EAM (force field) run on CoNi₃ [I4/mmm, #139] finished: mean atomic volume = 11.0 Å3/atom
evGW@r²SCAN run on ScAl5N6 [P-4m2], +1.6% biaxial strain in the (110) plane finished: computed E_gap = 4.53 eV
PBEsol+DMFT run on Hf₂MoTl [Cmmm, #65] finished: max. long-lived d moment (PM state) = 0.088 μ_B, maximum instantaneous local moment of a d shell = 1.675 μ_B, QP mass enhancement = 1.041
LDA+SOC run on Hf₂WPd [P4/mmm, #123], +3% uniaxial strain along [110] finished: computed E_gap = 0.00 eV
LAK run on AgHg₂InTe₄ [I4̄2m, #121] (remark: doubtful: the gap is so narrow that the bands may be crossed or inverted) finished: computed E_gap = 0.12 eV
r²SCAN+D3(BJ) run on NS2 [Im-3] finished: crystallographic density D_x = 2.092 g cm⁻³, average nearest-neighbour interatomic distance = 1.547 Å, a-axis lattice constant = 9.062 Å, mean first-shell distance at the S site = 1.547 Å; vs experiment: NS2 (phase not stated): density 2.21 g/cm³
r2SCAN run on Rb₃HCl₂ [P3̄m1, #164] (remark: without LO-TO splitting) finished: highest phonon wavenumber at q = 0 (without LO–TO splitting) = 598 cm^-1
HSE06 run on Mg₃CdO₄ [P6̄m2, #187], on the lattice of Mg3ZnO4 finished: average nearest-neighbour interatomic distance = 1.997 Å, ⟨d_NN⟩ (Cd site, 5-fold coordination) = 2.109 Å